| Compound | Space group | Case | Method | Remark | Result |
|---|---|---|---|---|---|
| amorphous In-Ga oxide (In:Ga = 3:1) | - | O atom (of a hydroxyl; neighbours In at 2.15 Å (which has 3 O), In at 2.20 Å (6 O); H at 1.028 Å; 1.03 Å from the defect) at interstitial H (charge -1; as a hydroxyl; nearest metals In at 2.6 Å, In at 2.6 Å, In at 2.9 Å, In at 3.2 Å and In at 3.5 Å) | HSE06 on r2SCAN geometries | such values missed their lab check; a learned potential made the glass; metals trap two of the electrons, and in HSE06 such forms are almost never as stable as charge +1 | C_Q(¹⁷O) 6.47 MHz; quadrupolar asymmetry 0.14 |
| wurtzite GaN | P63mc | cadmium–indium complex (Cd_Ga–In_Ga), charge +1, spin 1, about C1 symmetry, nucleus: Ga with 4 N at 1.93 to 1.94 Å, 3.89 Å from the atom with the most spin | DD-PBE0 on HSE06 geometries | the sign means little, as η is near 1 | ⁶⁹Ga quadrupole coupling constant 6.30 MHz |
| α-cristobalite SiO2(101) with 4.9 single silanols per nm² | - | Hf atom (in C6H16HfN2O; bonded to O and 2 N, and to 2 O of the surface) of the adsorbed product of the step O-Hf(NEtMe)3* + O → O-HfO(NEtMe)2* + NEtMe (earlier: Hf(NEtMe)4 binds at O-H and loses NEtMe as HNEtMe), coverage 0.61 per nm² | PBEsol ΔSCF on r2SCAN+rVV10 geometries | not checked against measurements; the product may have lower forms; less sure for a transition metal in a compound | Hf 4f7/2 BE shift (ref. Hf bound to 4 N in gaseous TEMAH) 1.31 eV |
| the reaction Mo(CH2CHCH2)Cp(CO)2* → Mo(cyclo[CCHCHCHCH])(CH2CHCH2)(CO)2* + H* on Mo(110) precovered with 11.4 O per nm² | - | 1.75 nm² cell | rev-vdW-DF2 | the layer has a lower arrangement that the search missed; the layer rearranges into a higher form than its reference, and a lower one may exist | C-H bond length in the transition state (breaking bond) 1.49 Å; magnitude of the TS imaginary frequency with the slab atoms held fixed 560 cm^-1; net QTAIM charge on the adsorbate in the transition state -1.61 e; E_ZPE(TS) − E_ZPE(IS) -0.14 eV |
| bare (111)-oriented aluminum surface | - | N atom (bonded to 2 C and Hf; one of 2 alike) of intact adsorbed Hf(NEtMe)4, coverage = 0.69/nm2 | PBEsol ΔSCF on r2SCAN+rVV10 geometries | not checked against measurements; the hole is probably overscreened in this small cell | core-level N 1s binding-energy shift (relative to N bonded to 2 C and Hf in gaseous Hf(NEtMe)4, after adding the adsorbate-free surface's work function) -0.08 eV |
| the reaction tmm* → CH2CCH2* + CH2* on Hf/N-terminated HfN(100) | - | tmm: trimethylenemethane | rev-vdW-DF2 | - | r‡(C–C), breaking bond 2.31 Å; magnitude of the TS imaginary frequency with the slab atoms held fixed 235 cm^-1; net QTAIM charge on the adsorbate in the transition state -1.86 e; E_ZPE(TS) − E_ZPE(IS) -0.14 eV |
| amorphous In-Ga-Zn oxide (In:Ga:Zn = 3:2:1) | - | O atom (neighbours In at 2.13 Å (which has 5 O), In at 2.29 Å (5 O), In at 2.32 Å (6 O), In at 2.33 Å (5 O); 2.4 Å from the defect) at an O vacancy (charge 0; the missing O was bonded to 3 In; nearest metals In at 1.9 Å, In at 1.9 Å, In at 2.5 Å, In at 3.0 Å and Ga at 3.4 Å) | r2SCAN with half a core hole | such values missed their lab check; a learned potential made the glass | shift in the O K-edge absorption threshold with respect to the same atom without the defect -0.42 eV; centre-of-gravity shift of the O K-edge absorption spectrum with respect to the same atom in the defect-free cell -0.53 eV |
| bare rutile SnO2(110) | - | ordered monolayer of the thiol C12H10S (R-SH → RS* + H*, R = biphenyl-4-yl, H* on a surface anion), Γ = 2.33 molecules nm⁻², 1/cell | optB88-vdW on rev-vdW-DF2 geometries | not checked against measurements; sensitive to the slab's thickness | SAM formation energy per molecule vs the unfunctionalized surface and gas-phase precursor (negative if exothermic) -2.92 eV |
| C_i near the Al2O3/4H-SiC(0001) interface | - | 0.7 Å into the amorphous Al2O3 from interface 1, the Si face, (0001), of 4H-SiC against Al2O3, bonded to 1 C + 3 Si at charge +2, bonded to 4 Si at charge -2 | TASK | one site in one model; shallow levels aren't counted; includes a wider rearrangement of the stack; the defect moves or rebonds away from this site; its depth differs with its charge | most stable defect charge state at the valence-band edge of 4H-SiC 2 e; lowest-formation-energy charge state at the 4H-SiC conduction band minimum -2 e |
| InAlP2 (P-4m2) with 6.25% of the P sites occupied by Te (1.4×10²¹ cm⁻³) | - | ordered alloy, periodically repeated neutral dopants, lattice constants fixed at the undoped r2SCAN values | r2SCAN meta-GGA | not checked against measurements | spin-orbit-induced change in the band-filling energy EF − Ec of the undoped host at equivalent rigid-band electron doping 0.023 eV |
| gaseous Cr(CO)5(SMe2) | - | name: pentacarbonyl(dimethyl sulfide)chromium | ωB97M-V//ωB97X-D3(BJ) | not checked against measurements; far from the other functionals; the double hybrid and the other functionals disagree | adiabatic ionization potential 6.86 eV |
| bare monoclinic HfO2(001) substrate | - | ordered monolayer of the carboxylic acid C8H8O2 (R-COOH → RCOO* + H*, R = benzyl, H* on a surface anion) | BEEF-vdW on rev-vdW-DF2 geometries | not checked against measurements; the surface may rebuild to a lower form; a small difference, which magnifies errors; at one density or more, includes a rearrangement of the surface | grafting energy per additional molecule between grafting densities of 2.53 and 3.79 nm⁻² (negative = favourable) -1.3 eV |
| CH3CH2CH2CH2/Rh(100) | - | - | RPBE//rev-vdW-DF2 | the same calculation in rev-vdW-DF2 missed its lab check | ΔE_form (ref. CH4(g) and H2(g)) 3.39 eV |
| Rh(acac)(cod) + SiH2Cl2 → Rh(SiH2Cl)(acac)(cod)Cl (gas phase, oxidative addition) | - | acac: acetylacetonate, cod: 1,5-cyclooctadiene | ωB97M-V//ωB97X-D3(BJ) | this method missed its lab check on activation energies; a lower saddle may exist | ΔH‡(298 K) relative to separated reactants on the singlet surface 59.7 kJ mol⁻¹ |
| clean (2×2)-reconstructed GaN(0001) with gallium adatoms | - | neutral Sb atom on N's site, A = 1.05 nm² per surface cell | HSE06-D3(BJ)//r2SCAN+rVV10 | r2SCAN+rVV10 missed its lab check; includes a rearrangement of the surface | layer-6-to-layer-4 segregation energy, negative values favour segregation -0.84 eV |
| amorphous Al2O3 bearing 7.2 fluorine atoms per square nanometer | - | surface Al atom (bonded to F and 4 O, and to C of the adsorbate; 1.8 Å below the adsorbate-free surface's top heavy atom) beside intact adsorbed CF2, coverage = 0.90/nm2 | r2SCAN ΔSCF on r2SCAN+rVV10 geometries | its lab check passed, but had no case like this; one small patch, and a learned potential made the glass; the surface is metastable, as it has a lower form; at best metastable, as a reacted form is lower | ΔBE(Al 2p3/2) vs. the substrate peak 0.60 eV; Al 2p3/2 XPS shift due to initial-state effects, measured from the substrate's own peak 0.46 eV; screening component of the substrate-referenced aluminum 2p3/2 binding-energy shift 0.14 eV |
| 3C-SiC | - | gallium incorporated on the silicon sublattice, 3C polytype, charge 0, spin 1/2, about C3v symmetry, nucleus: C with 4 Si at 1.89 to 1.90 Å, 2.97 Å from the atom with the most spin, mean of 3 alike | DD-PBE0 on HSE06 geometries | - | A_iso(¹³C) 6.02 MHz; dipolar ¹³C hyperfine coupling constant T (A∥ = a_iso + 2T) 5.74 MHz; site spin magnetisation (Voronoi-cell integration) 0.051 electrons |
| bare Ru(0001) | - | band of the C-H stretch of CH2 bonded to C and three Ru (the higher in wavenumber of 2 such; one mode per cell) at the reacting site after the step ZnEt* → Zn* + Et* (earlier: ZnEt2 dissociates at its bond to Et), 1.0 nm² cell | DFT (PBEsol) | such values missed their lab check in r2SCAN+rVV10; the product may have lower forms | harmonic frequency ω 2207 cm^-1 |
| non-crystalline In–Ga–Zn oxide with [In]:[Ga]:[Zn] = 1:1:2 | - | O atom (of those within 4 Å) whose 1s level changes most at interstitial H (charge -1) | HSE06 ΔSCF on r2SCAN geometries | not checked against measurements; a learned potential made the glass; without the cell's charged background, about 0.2 eV higher per unit of positive charge; some sites include a lasting rearrangement of the glass; most sites probably have a lower form | O 1s XPS binding energy shift from the oxygen average of the defect-free film, mean of the 3 sites coordinated to 1 In and 2 Ga 0.01 eV; mean O 1s core-level binding-energy shift over the 5 sites bonded to 1 In, 1 Ga and 1 Zn (relative to the O mean in the defect-free film) -0.64 eV |
| gaseous ZnMe(dmae) | - | name: (2-dimethylaminoethoxo)(methyl)zinc | G0W0@ωB97X-D3(BJ)//ωB97X-D3(BJ) | not checked against measurements | negative of the energy of occupied level 14 relative to vacuum, counted from the highest, degenerate levels grouped 16.5 eV; negative of the energy of occupied level 15 relative to vacuum, counted from the highest, degenerate levels grouped 17.0 eV; negative of the energy of occupied level 16 relative to vacuum, counted from the highest, degenerate levels grouped 17.1 eV; negative of the energy of occupied level 17 relative to vacuum, counted from the highest, degenerate levels grouped 19.4 eV; negative of the energy of occupied level 18 relative to vacuum, counted from the highest, degenerate levels grouped 21.2 eV; negative of the energy of occupied level 19 relative to vacuum, counted from the highest, degenerate levels grouped 21.3 eV |
| diamond cubic Si | - | tellurium substitutional, defect conc. 1E20/cm³, charge 0 | PBEsol (partly with r2SCAN force constants) + T-matrix and Boltzmann transport | the same calculation in r2SCAN missed its lab check; rough, as its electronic state depends on the k-points; sensitive to a small gap between the defect's levels | κph at T = 200 K 66.2 W/(m K); κph at T = 400 K 39.5 W/(m K); κph at T = 600 K 28.8 W/(m K) |
| interstitial K near the interface of Si4O5N2 on Si(001) | - | 0.3 Å into the Si from interface 2, bonded to 1 H + 2 N + 6 O at charge +1, bonded to 1 H + 2 N + 2 O + 2 Si at charge -1 | TASK | one site in one model; includes a wider rearrangement of the stack; its depth differs with its charge; the same calculation in HSE06 missed its lab check | effective U for charge state 0 -2.26 eV |
| aqueous-phase Ga–O bond scission by HF2⁻ in the gallium silicate model cluster [Ga(OH)3-OSi(OH)3]⁻ | - | with 3 extra explicit water molecules and 1 M etchant, route where the new group first attaches to the metal | ωB97M-V/SMD//B3LYP-D4 | this method missed its lab check; continuum solvation is poor at so high a charge; includes the metal's uptake of water; the metal may hold too few waters; forms with a further bridge, which can be much lower, were left out | electronic energy change from the isolated reactants to the product complex -82.8 kJ mol⁻¹ |
| ZrSiO4 | I41/amd | Al on Si's site, charge 0, spin 1/2, about Cs symmetry | r2SCAN on HSE06 geometries | a lower, rearranged state exists | combined contribution of all aluminum atoms to the net spin magnetisation -0.01 electrons; combined contribution of all oxygen atoms to the net spin magnetisation 1.04 electrons; combined contribution of all silicon atoms to the net spin magnetisation -0.01 electrons; combined contribution of all zirconium atoms to the net spin magnetisation -0.03 electrons |
| amorphous InZnO_x (In/Zn = 1/3) | - | Zn atom (bonded to 4 O; 3.99 Å from the defect) at an O vacancy holding one H (charge -1; as H on metal; the missing O was bonded to 1 In and 3 Zn; nearest metals In at 1.5 Å, Zn at 1.8 Å, Zn at 1.9 Å, Zn at 2.2 Å and In at 3.3 Å) | HSE06 on r2SCAN geometries | such values missed their lab check; a learned potential made the glass; it may ionize in a larger cell; metals trap two of the electrons, and in HSE06 such forms are almost never as stable as charge +1 | ⁶⁷Zn quadrupole coupling C_Q (eQV_zz/h) 19.7 MHz |
| diamond (111) (H-terminated apart from the reacting site) | - | reaction BH3(g) → BH2* + H* (dissociative adsorption) at two neighbouring top atoms (bare C and bare C), A = 0.88 nm² per surface cell | r2SCAN+rVV10 | this method missed its lab check on barriers; a spin crossing wasn't calculated; no saddle was found | Ea (relative to the path's starting point) 0.00 eV |
| non-crystalline In–Ga–Zn oxide with [In]:[Ga]:[Zn] = 4:1:1 | - | O atom (neighbours In at 2.19 Å (which has 6 O), In at 2.21 Å (4 O), In at 2.23 Å (6 O), In at 2.23 Å (6 O); 2.85 Å from the defect) at interstitial H (charge -1; as H on metal; nearest metals In at 1.8 Å, In at 3.1 Å, In at 3.4 Å, In at 3.5 Å and In at 3.5 Å) | HSE06 on r2SCAN geometries | such values missed their lab check; a learned potential made the glass; usually not the lowest form at this charge | C_Q(¹⁷O) 1.91 MHz; quadrupolar asymmetry 0.44 |
| cubic Y2O3 | Ia-3 | Al on Y's site next to Al on Y's site, charge -1, spin 1/2, on the Y site with 6 O at a mean 2.28 Å and the Y site with 6 O at a mean 2.28 Å, about C1 symmetry, nucleus: Al with 4 O at 1.82 to 1.86 Å, part of the defect, 3.26 Å from the atom with the most spin | PBEsol on HSE06 geometries | - | quadrupole coupling constant CQ(²⁷Al) 13.6 MHz; site spin magnetisation (Voronoi-cell integration) 0.009 electrons |
| bare (111)-oriented platinum surface | - | C atom (bonded to 3 H and N; one of 4 alike) of intact adsorbed SiMe2(NMe2)2, coverage = 0.94/nm2 | r2SCAN+rVV10 | - | smallest bonded C–H distance 1.09 Å; maximum C–H bond length 1.10 Å; bonded C–N distance 1.49 Å; perpendicular height above the outermost heavy atom of the adsorbate-free substrate 2.9 Å |
| elementary step Co(CO)4* ⟶ Co(CO)3* + CO* on CoSi2(111) (Si termination) precovered with 2.7 N(CH3)2/nm² | - | in-plane cell area 1.12 nm² | harmonic transition-state theory on r2SCAN+rVV10//rev-vdW-DF2 | the same calculation in rev-vdW-DF2 missed its lab check on clean surfaces' barriers; may be too fast, as any rise to the separated fragments isn't counted | log10 of the rate constant of the forward reaction in s⁻¹ at 200 °C 8.7; log10 of the rate constant of the forward reaction in s⁻¹ at 300 °C 9.4; log10 of the rate constant of the forward reaction in s⁻¹ at 400 °C 9.9; log10 of the probability of reaction per impinging gas molecule at 300 °C, provided the layer does not block it 0.0 |
| amorphous InZnO_x (In/Zn = 2/1) | - | O atom (bonded to 4 In at 2.07 to 2.33 Å), undefected host, quenched structure no. 6 | r2SCAN with semicore states | such values missed their lab check; a learned potential made the glass | C_Q(¹⁷O) -2.63 MHz |
| fluorinated wurtzite ZnO(10-10), with 11.9 F per nm² | - | Cl atom (bonded to Mo, and to 2 Zn of the surface) of intact adsorbed MoO2Cl2, coverage 0.75 per nm² | PBEsol ΔSCF on r2SCAN+rVV10 geometries | not checked against measurements; the surface is metastable, as it has a lower form; partly dissociated, with a bond stretched by over 18%; at best metastable, as a reacted form is lower; a bond of the surface opens | Cl 2p3/2 XPS chemical shift referenced to the Cl atom bonded to Mo in the free MoO2Cl2 molecule -1.52 eV |